Calculated properties

At the B2GP-PLYP-D3(BJ)//ωB97X-D3(BJ) level, gaseous Cr(C2Me2)(CO)4⁺ (doublet, cation of: (2-butyne)tetracarbonylchromium) shows an electronic energy of the quartet relative to the doublet of 1.05 eV.